Compound & Symmetry & System & Method & Remark & Result \\
\hline
OBO on Ir(211) & - & - & optB88-vdW//rev-vdW-DF2 & the same calculation in rev-vdW-DF2 missed its lab check & E_form (ref. H2O(g), BH3(g), H2(g)) -3.14 eV \\
TiSi2 & Fddd & free-standing 1.7 nm thick (001) film, with a the shortest axis and c the longest, 8 atomic layers, with 5.1 H atoms/nm² adsorbed in an ordered layer on the top face & RPBE on rescaled r2SCAN geometries & this method missed its lab check on elements' work functions & mean work function φ (upper and lower surfaces) 3.66 eV \\
tetragonal PbTiO3(001) thin film (space group P4mm) with platinum (001) top and bottom electrodes shorted together & - & 17 cation planes thick, ending in TiO2, fcc Pt strained to fit the film, abrupt single-domain model, with Hf in place of all the outermost cations at its top interface, polarized away from the top interface, planes counted from the interface that the polarization points away from & r2SCAN+rVV10 & not checked against measurements & out-of-plane polar cation–anion displacement δz in cation plane 1 0.53 Å; out-of-plane polar cation–anion displacement δz in cation plane 2 0.48 Å; out-of-plane polar cation–anion displacement δz in cation plane 3 0.33 Å; out-of-plane polar cation–anion displacement δz in cation plane 4 0.48 Å; out-of-plane polar cation–anion displacement δz in cation plane 5 0.34 Å; out-of-plane polar cation–anion displacement δz in cation plane 6 0.47 Å \\
Ti(HF)(NH)F2 adsorbed on N/Ti-terminated TiN(100) & - & - & rev-vdW-DF2 & some starts fell apart, so it may be short-lived & Bader charge on the adsorbate (net) -0.61 e; adsorption-induced work function shift Δφ for a surface area of 1.07 nm² per adsorbate 0.22 eV; highest harmonic wavenumber of the adsorbate 3438 1/cm \\